| formula | symmetry | system | theory | remark | result |
|---|---|---|---|---|---|
| Sr-Ag compound Sr3Ag11 | C2/m | Ca on the Sr site (Ca_Sr) (16-fold site), 1 in every 6 substituted | GGA-PBEsol | - | lattice parameter a 14.37 Å; lattice parameter b 9.732 Å; unit cell dimension c 4.575 Å; average distance from the dopant site to its 16 nearest neighbors 3.350 Å; relative change in mean atomic volume -0.960 % |
| NaScAsPO7 | P1 | - | LDA | doubtful: it includes the strain energy of another functional's geometry | formation energy per atom -2.52 eV/atom |